r2SCAN run on tetragonal Nb3Mn2Pd intermetallic [P4/mmm] (remark: doubtful: it includes the strain energy of another functional's geometry) finished: formation enthalpy = 0.0 eV atom⁻¹
HSE06 run on trigonal GaAl2Bi3 intermetallic [P3m1], in the GaAl2Sb3 lattice finished: calculated band gap = 0.2 eV
r2SCAN run on cubic ZnIr2Ge (zinc iridium germanide) [Fm-3m] finished: nearest-neighbor distance averaged over all atoms = 2.619 Å, a = 6.049 Å, ⟨dNN⟩ (Zn site, 8-fold coordination) = 2.619 Å
BLYP run on trigonal Ba3Fe2GeO9 [P-3m1] (remark: doubtful) finished: electronic density of states near the Fermi level (within about 0.4 eV) = 0.210 states/eV per atom
MACE-MPA-0 (machine-learned potential) run on tetragonal TaNbSe (tantalum niobium selenide) [P4mm] (remark: doubtful: it includes the strain energy of another functional's geometry) finished: formation enthalpy = -0.5 eV atom⁻¹
DD-RSH-CAM run on monoclinic RnF3 [P21/c], in the XeF3 lattice finished: calculated minimum direct band gap = 7.099 eV
rSCAN run on AlPGeS [P3m1] (remark: doubtful: it includes the strain energy of another functional's geometry) finished: formation enthalpy = -0.6 eV atom⁻¹
r2SCAN+D3(BJ) run on tetragonal CO2 [P42/mnm], under 1.5 GPa pressure finished: calculated band gap = 7.3 eV